Simulation summary

Ti4CuZn5 [P4/mmm] by r2SCAN -> shear modulus G 68.1 GPa, Young's modulus E 171 GPa, Poisson ratio (ν) 0.26, ρ_calc 6.54 g cm⁻³, hydrostatic bulk modulus 118 GPa, universal anisotropy index A^U 0.97
Ni7Pt4 [P-1] by r2SCAN -> shear modulus G 87.5 GPa, Young's modulus E 231 GPa, Poisson ratio (ν) 0.32, ρ_calc 14.3 g cm⁻³, hydrostatic bulk modulus 213 GPa, universal anisotropy index A^U 0.70
BaCuN [C2/c] by r2SCAN -> shear modulus G 22.6 GPa, Young's modulus E 60.1 GPa, Poisson ratio (ν) 0.33, ρ_calc 5.76 g cm⁻³, hydrostatic bulk modulus 57.9 GPa, universal anisotropy index A^U 0.09
Pd4CuAl [C2/m] by r2SCAN -> shear modulus G 59.9 GPa, Young's modulus E 161 GPa, Poisson ratio (ν) 0.35, ρ_calc 10.2 g cm⁻³, hydrostatic bulk modulus 174 GPa, universal anisotropy index A^U 1.4